Computed values

Compound & Symmetry & Case & Method & Result & measured \\
\hline
hexagonal Cd2Nb & P6/mmm, No. 191 & - & MS-PBEl & D(E) averaged from about 0.2 eV below to about 0.2 eV above EF 0.962 states/eV per atom; mean Fermi speed 2.333 10⁵ m/s & - \\
D022 Pd3Nb & - & biaxially strained by -1% in the (110) plane & r2SCAN & D(E) averaged from about 0.2 eV below to about 0.2 eV above EF 0.448 states/eV per atom; mean Fermi speed 4.773 10⁵ m/s; strain-induced change in total energy 3.736 meV/atom; average of the two in-plane principal stresses (tension taken as positive) -3.969 GPa & - \\
TaRhPt & Imm2 & - & LDA (VWN) & D(E) averaged from about 0.2 eV below to about 0.2 eV above EF 0.665 states/eV per atom; mean Fermi speed 4.543 10⁵ m/s & - \\
CrB-type molybdenum monoboride & - & biaxially strained by +1% in the (010) plane & HSE06 & D(E) averaged from about 0.2 eV below to about 0.2 eV above EF 0.338 states/eV per atom; mean Fermi speed 7.418 10⁵ m/s; strain-induced change in total energy 3.843 meV/atom; average of the two in-plane principal stresses (tension taken as positive) 6.229 GPa & - \\
cubic NbHf3C4 & Pm-3m, No. 221 & - & LDA & D(E) averaged from about 0.2 eV below to about 0.2 eV above EF 0.202 states/eV per atom & - \\
EuNiGe3 & I4mm & - & SCAN+rVV10 & D(E) averaged from about 0.2 eV below to about 0.2 eV above EF 0.521 states/eV per atom; DOS spin polarization near EF 42.44 %; largest local magnetic moment (spin contribution) 6.548 Bohr magnetons & - \\
Hf2TiS2Se4 & P3m1 & - & PBEsol & D(E) averaged from about 0.2 eV below to about 0.2 eV above EF 0.138 states/eV per atom & - \\
cubic CuPtMo6 & Pm-3, No. 200 & - & r2SCAN+rVV10 & D(E) averaged from about 0.2 eV below to about 0.2 eV above EF 0.771 states/eV per atom & - \\
trigonal Hf3S3Se2Te & P3m1, No. 156 & - & r2SCAN+rVV10 & D(E) averaged from about 0.2 eV below to about 0.2 eV above EF 0.160 states/eV per atom & - \\
L12 titanium trialuminide & Pm-3m, No. 221 & - & PBEsol & D(E) averaged from about 0.2 eV below to about 0.2 eV above EF 0.600 states/eV per atom; mean Fermi speed 5.050 10⁵ m/s; VRH shear modulus G 74.72 GPa; polycrystalline Young's modulus (Hill) 183.4 GPa; elastic constant C11 196.7 GPa; elastic constant C12 69.83 GPa & TiAl3 (tI8, I4/mmm): shear modulus 93 GPa (polycrystal, average of single-crystal constants); TiAl3 (I4/mmm): Young's modulus 220 GPa (nanoindentation) \\
tetragonal NiNbSi & P4/nmm, No. 129 & - & SCAN & D(E) averaged from about 0.2 eV below to about 0.2 eV above EF 0.775 states/eV per atom & - \\
tetragonal GaZnIr2 & P4/mmm, No. 123 & - & LDA (VWN) & D(E) averaged from about 0.2 eV below to about 0.2 eV above EF 0.220 states/eV per atom & - \\